{"formula": "ordered Zn₀.₇₅Hg₀.₂₅Te", "sg": "#215", "xc": "DFT-PBEsol", "aggregate shear-wave velocity VS [km/s]": 1.798, "Debye temperature from elastic wave velocities [K]": 193.9}
{"formula": "2H-GeC", "case": "-1% biaxial strain in the (0001) plane", "xc": "PET-OMAD-S+D3(BJ) (machine-learned potential)", "V/N [A^3/atom]": 11.5}